A (001) film of copper(II) orthovanadate (about 12 Å thick, with sulfur in place of the outermost oxygen) was studied in GGA-PBEsol, where its N(E) within ~0.2 eV of EF equals 0.370 states/eV per atom, its spin polarisation near the Fermi level equals -64.01 % and its maximum spin magnetic moment on a single atom equals 0.434 Bohr magnetons.
Within vdW-DF3-opt2, the (110) surface of Zr4PdAu [P4/mmm] (7.0 Å film) is found to have a N(E) within ~0.2 eV of EF of 1.663 states/eV per atom.
The (100) surface of Ca2Au2Al [C2/c] (4.9 Å film) was studied in GGA-PBEsol (remark: doubtful), where its N(E) within ~0.2 eV of EF equals 0.647 states/eV per atom.
Within r2SCAN+SOC, the (100) surface of V8Mo [I4/mmm] (17.9 Å film) is found to have a N(E) within ~0.2 eV of EF of 1.238 states/eV per atom.
a Hf5CuZn4(110) slab [P4/mmm, #123] (thickness t = 9.2 Å) was studied in HSEsol, where its N(E) within ~0.2 eV of EF equals 0.672 states/eV per atom.
Within HSEsol, a Ca3Ni2Ga3(010) slab [C2/m, #12] (thickness t = 4.1 Å) (remark: doubtful) is found to have a N(E) within ~0.2 eV of EF of 0.541 states/eV per atom.
a ZrRhGe(010) slab [Pnma, #62] (thickness t = 4.0 Å) was studied in vdW-DF2 (remark: doubtful: the average over energy may be far from the value at the Fermi level itself, and can even change the other way), where its N(E) within ~0.2 eV of EF equals 0.815 states/eV per atom.
Sc4GaGeC2 [P-6m2] was studied in r2SCAN+SOC, where its N(E) within ~0.2 eV of EF equals 0.316 states/eV per atom.
Within HSE12, a (110) film of YScAgCu (about 10 Å thick, with lutetium in place of the outermost yttrium) is found to have a N(E) within ~0.2 eV of EF of 0.593 states/eV per atom.
Within r2SCAN+rVV10, a Rh3Ni4(101) slab [I4/mmm, #139] (thickness t = 7.8 Å) is found to have a N(E) within ~0.2 eV of EF of 1.019 states/eV per atom, a spin polarisation near the Fermi level of -49.58 % and a maximum spin magnetic moment on a single atom of 1.092 Bohr magnetons.
Within HSE06, Zn3Al [P4/mmm, #123] is found to have a N(E) within ~0.2 eV of EF of 0.267 states/eV per atom.
an YRuCo2Ga4(10-10) slab [R-3m, #166] (thickness t = 3.5 Å) was studied in LDA, where its N(E) within ~0.2 eV of EF equals 0.980 states/eV per atom, its spin polarisation near the Fermi level equals -37.61 % and its maximum spin magnetic moment on a single atom equals 1.054 Bohr magnetons.
a HfPd4Zn5(110) slab [P4/mmm, #123] (thickness t = 8.7 Å) was studied in HSE12, where its N(E) within ~0.2 eV of EF equals 0.377 states/eV per atom.
Sr3ZnIn [Cmcm, #63] was studied in HSE06, where its N(E) within ~0.2 eV of EF equals 0.549 states/eV per atom.
Within r²SCAN, a BaIrGe(100) slab [P4/nmm, #129] (thickness t = 6.3 Å) is found to have a N(E) within ~0.2 eV of EF of 0.438 states/eV per atom.
Within LDA, RuCoCu2 [P4/mmm, #123] is found to have a N(E) within ~0.2 eV of EF of 1.271 states/eV per atom, an average Fermi velocity of 2.855 10⁵ m/s, a spin polarisation near the Fermi level of -40.50 % and a maximum spin magnetic moment on a single atom of 1.701 Bohr magnetons.